Within r2SCAN meta-GGA, an O atom (bonded to 2 Ga and 1 Zn; 2.81 Å from the defect) at interstitial H (charge -1; as a hydroxyl; nearest metals Zn at 2.5 Å, In at 2.9 Å, Ga at 3.3 Å, Ga at 3.4 Å and Zn at 3.6 Å) in amorphous InGaZnO4 of low density (4.75 g/cm³) (remark: not checked against measurements; a learned potential made the glass; it may ionize in a larger cell; metals trap two of the electrons, and in HSE06 such forms are almost never as stable as charge +1; without the cell's charged background, about 0.2 eV higher per unit of positive charge; with the core hole its sign may differ) is found to have an initial-state ΔBE(O 1s) vs. the O mean in the defect-free film of -0.16 eV and an O 1s binding energy shift without final-state effects, relative to the same atom in the absence of the defect of -0.18 eV.
An O atom (bonded to 1 In and 2 Ga; 3.03 Å from the defect) at interstitial H (charge -1; as H on metal; nearest metals Ga at 1.7 Å, In at 2.0 Å, Ga at 2.7 Å, In at 3.3 Å and In at 3.3 Å) in amorphous In-Ga mixed oxide with a molar In-to-Ga ratio of 1:1 was studied in r2SCAN meta-GGA (remark: not checked against measurements; a learned potential made the glass; usually not the lowest form at this charge; without the cell's charged background, about 0.2 eV higher per unit of positive charge; with the core hole its sign may differ), where its initial-state ΔBE(O 1s) vs. the O mean in the defect-free film equals -0.07 eV and its O 1s binding energy shift without final-state effects, relative to the same atom in the absence of the defect equals -0.05 eV.
Within r2SCAN meta-GGA, an O atom (bonded to 2 In and 1 Ga; 3.71 Å from the defect) at interstitial H (charge +1; as a hydroxyl; nearest metals Ga at 2.4 Å, In at 2.7 Å, Ga at 2.8 Å, Ga at 3.0 Å and In at 3.2 Å) in amorphous In-Ga mixed oxide with a molar In-to-Ga ratio of 2:1 (remark: not checked against measurements; a learned potential made the glass; without the cell's charged background, about 0.2 eV higher per unit of positive charge; with the core hole its sign may differ) is found to have an initial-state ΔBE(O 1s) vs. the O mean in the defect-free film of -0.08 eV and an O 1s binding energy shift without final-state effects, relative to the same atom in the absence of the defect of -0.04 eV.
An O atom (bonded to 2 In and 1 Ga; 2.93 Å from the defect) at an O vacancy (charge 0; the missing O was bonded to 1 In, 1 Ga and 1 Zn; nearest metals Ga at 1.5 Å, In at 1.9 Å, Zn at 2.5 Å, Ga at 3.4 Å and Zn at 3.5 Å) in amorphous In-Ga-Zn oxide (In:Ga:Zn = 2:1:1) was studied in r2SCAN meta-GGA (remark: not checked against measurements; a learned potential made the glass; with the core hole its sign may differ), where its initial-state ΔBE(O 1s) vs. the O mean in the defect-free film equals -0.25 eV and its O 1s binding energy shift without final-state effects, relative to the same atom in the absence of the defect equals 0.04 eV.
An O atom (bonded to 3 Ga; 3.08 Å from the defect) at an O vacancy holding one H (charge +1; as H on metal; the missing O was bonded to 4 Ga; nearest metals Ga at 1.8 Å, Ga at 2.1 Å, Ga at 2.2 Å, Ga at 2.3 Å and Ga at 3.4 Å) in amorphous Ga2O3 was studied in r2SCAN meta-GGA (remark: not checked against measurements; a learned potential made the glass; without the cell's charged background, about 0.2 eV higher per unit of positive charge; with the core hole its sign may differ), where its initial-state ΔBE(O 1s) vs. the O mean in the defect-free film equals 0.42 eV and its O 1s binding energy shift without final-state effects, relative to the same atom in the absence of the defect equals 0.17 eV.
Within r2SCAN meta-GGA, an O atom (bonded to 2 In, 1 Ga and 1 Zn; 3.65 Å from the defect) at interstitial H (charge -1; as a hydroxyl; nearest metals Ga at 2.5 Å, Zn at 2.8 Å, In at 2.9 Å, Ga at 3.0 Å and Zn at 3.3 Å) in amorphous In-Ga-Zn oxide (In:Ga:Zn = 1:1:2) (remark: not checked against measurements; a learned potential made the glass; metals trap two of the electrons, and in HSE06 such forms are almost never as stable as charge +1; includes a lasting rearrangement of the glass; without the cell's charged background, about 0.2 eV higher per unit of positive charge; with the core hole its sign may differ) is found to have an initial-state ΔBE(O 1s) vs. the O mean in the defect-free film of 0.35 eV and an O 1s binding energy shift without final-state effects, relative to the same atom in the absence of the defect of 0.09 eV.
An O atom (neighbours In at 2.07 Å (which has 5 O), In at 2.11 Å (5 O), In at 2.12 Å (5 O)) in amorphous In-Ga-Zn oxide (In:Ga:Zn = 3:1:1) (defect-free, quenched sample 2) was studied in r2SCAN meta-GGA (remark: not checked against measurements; a learned potential made the glass), where its initial-state ΔBE(O 1s) vs. the O mean in the defect-free film equals -0.42 eV.
An O atom (bonded to 2 Ga and 2 Zn; 2.80 Å from the defect) at an O vacancy holding one H (charge +1; as H on metal; the missing O was bonded to 2 Ga and 1 Zn; nearest metals Ga at 1.8 Å, Zn at 2.3 Å, Ga at 2.3 Å, Zn at 3.1 Å and Ga at 3.1 Å) in amorphous In-Ga-Zn oxide (In:Ga:Zn = 1:3:6) was studied in r2SCAN meta-GGA (remark: not checked against measurements; a learned potential made the glass; without the cell's charged background, about 0.2 eV higher per unit of positive charge; with the core hole its sign may differ), where its initial-state ΔBE(O 1s) vs. the O mean in the defect-free film equals 0.46 eV and its O 1s binding energy shift without final-state effects, relative to the same atom in the absence of the defect equals -0.03 eV.